| Formula | Symmetry | Method | Longitudinal acoustic velocity (polycrystalline average) [km/s] | Transverse acoustic velocity vT in polycrystalline form [km/s] | θD from elastic constants [K] |
|---|---|---|---|---|---|
| Al5AsSb4 | Imm2, No. 44 | DFT-PBEsol | 4.836 | 2.712 | 296.6 |
| MgCd3TeS3 | Cm, No. 8 | DFT-PBEsol | 4.039 | 1.872 | 211.1 |
| TaNb2CN2 | Cm, No. 8 | DFT-PBEsol | 7.609 | 4.447 | 663.6 |
| TiMo2 | Fd-3m | SevenNet-l3i5 (machine-learned potential) | 5.735 | 2.269 | 297.8 |
| Mg4Pb2Se5S | C2/m, No. 12 | DFT-PBEsol | 4.318 | 2.445 | 286.9 |
| Fe3Ni2 | C2/m, No. 12 | DFT-r2SCAN | 5.646 | 2.658 | 396.5 |
| Ti2NiPd5 | I4/mmm, No. 139 | DFT-PBEsol | 5.818 | 3.165 | 436.3 |
| ZrVB4 | Immm | DFT-PBEsol | 10.00 | 6.374 | 1004 |